Calculated properties

formula	space group	system	functional	remark	result	experiment
Al6GaYN8	Pm	-	PET-OMAD-S (machine-learned potential)	-	ΔH_f -1.30 eV atom⁻¹	-
quartz (silica)	P3_221	-	HSEsol	-	calculated E_gap 7.57 eV	band gap 9.0 eV (quartz, approximate)
HfSnTe4	Imma	-	PET-OMAD-S (machine-learned potential)	-	bulk modulus 26 GPa	-
AlAgCu2	Fm-3m	same cell size and shape as Cu2NiAl	PBEsol	-	electronic DOS in a window of about ±0.2 eV centered on the Fermi energy 0.238 states/eV per atom; mean Fermi speed 13.02 10⁵ m/s	-
NiCo2Fe3	Cmmm	+2% (001) biaxial strain, out-of-plane dimension fixed	PBE	-	avg. NN distance r_NN 2.487 angstrom; minimum distance from Fe to its nearest neighbors 2.478 angstrom; longest center-to-vertex distance in the Fe coordination polyhedron 3.017 angstrom	-
Ni5PtGe2Si4	Pm	+3% (010) biaxial strain, out-of-plane dimension fixed	PBEsol	-	calculated E_gap 0.00 eV	-
tantala	Pbam	-	PBE	-	total-energy difference E − E_Pmmn 56.73 meV/atom	-
Sc5Ga2N7	R-3m	-	PBE	-	mean atomic volume 11.0 Å3/atom	-
Co6FeMn	Fm-3m	-	PBE	-	Poisson's ratio (Voigt–Reuss–Hill average) 0.265; v_L (polycrystal) 5.343 km s⁻¹; v_t (polycrystal) 3.023 km s⁻¹; Debye temperature (elastic) 448.9 K	-
TiZrPbSrO6	Pm	-	r2SCAN	-	calculated E_gap 3.11 eV	-
SnPbSSe	R3m	under +4.5% shear between [1-100] and [0001]	PBE	doubtful: the gap is so narrow that the bands may be crossed or inverted	calculated E_gap 0.08 eV	-
SnHfS2Se2	Cm	+2.4% (001) biaxial strain, out-of-plane dimension fixed	PBEsol	-	energy relative to the unstrained structure 7.017 meV/atom; half-trace of the in-plane stress tensor (compression negative) 1.921 GPa	-
Ni5CoFe6	P4/mmm	(001) biaxial strain, ε = +3%	WC	-	magnetic moment per atom 1.72 μB/atom	-
C15 Pd2Ca	Fd-3m	pressurized to 4 GPa	MACE-MPA-0 (machine-learned potential)	-	lowest zone-centre optic mode frequency (negative when imaginary) 68.06 cm⁻¹	-
TiSiC2	R3m	-2% biaxial strain in the (0001) plane	PET-MAD-S 1.6+D3(BJ) (machine-learned potential)	-	mean atomic volume 11.2 Å3/atom	-
rock-salt zirconium nitride	-	-	AM05	without LO-TO splitting	top zone-centre optical mode 500 cm⁻¹	-
sodium arsenide	Fm-3m	-	MACE-MPA-0 (machine-learned potential)	without LO-TO splitting	top zone-centre optical mode 180 cm⁻¹	-
AlInSc3N5	Cm	-	PBEsol	-	calculated lowest direct bandgap 1.411 eV	-
AlBi2ScO6	R3	(0001) biaxial strain, ε = +2%	PBEsol	-	mean atomic volume 12.5 Å3/atom	-
WSSe	-	sheet, -2.4% biaxial strain in its plane	PBE	without LO-TO splitting	top zone-centre optical mode 421 cm⁻¹	-
TiZrSr2O6	P4/mmm	pressurized to 2 GPa	PBEsol	-	unit-cell parameter a 4.020 angstrom; lattice constant c 7.972 angstrom; theoretical density 5.288 g/cm³; avg. NN distance r_NN 2.127 angstrom; minimum distance from Ti to its nearest neighbors 1.901 angstrom; longest center-to-vertex distance in the Ti coordination polyhedron 2.010 angstrom	-
chromium nitride	P-6m2	same cell size and shape as MoN	PBE	-	magnetic moment per atom 0.36 μB/atom	-
SiSn	P3m1	-	PBEsol	-	mean atomic volume 26.8 Å3/atom	-
CaCl2	P42/mnm	at 3 GPa	SCAN	-	harmonic mean of the directional hole effective masses 1.908 m_0	-